Task: estimate the SevenNet-l3i5 (machine-learned potential) result for Pb3SnS4 (C2/m) (+1.5% biaxial strain in the (001) plane) (remark: without LO-TO splitting).
Answer: maximum zone-center phonon frequency (no LO-TO splitting) 230 cm⁻¹

Q: What does r²SCAN give for chalcostibite copper antimony disulfide (uniaxial ε_[010] = -2.4%, ε⊥ = 0)?
A: The lowest zone-center optical phonon frequency (negative if imaginary) is 35.10 cm⁻¹.